* α-cristobalite SiO$_{2}$(101) surface with 4.9 single silanol groups per nm², surface O atom (bonded to Si, and to Si of the adsorbate; 0.1 Å above the adsorbate-free surface's top heavy atom) beside the adsorbed product of the step O-H* + Si2Cl6 → O-Si(SiCl3)Cl2* + HCl (SiCl3 = trichlorosilyl), coverage = 0.61/nm2: r2SCAN ΔSCF on r2SCAN+rVV10 geometries (remark: its lab check passed, but had no case like this; the product may have lower forms) O 1s core-level binding energy (CLBE, from the surface's pre-adsorption vacuum level, aligned to one measured peak) 538.22 eV, O 1s CLS relative to the substrate component 0.25 eV, initial-state O 1s chemical shift referenced to the substrate signal 0.47 eV, ΔBE_final(O 1s) vs. substrate peak -0.22 eV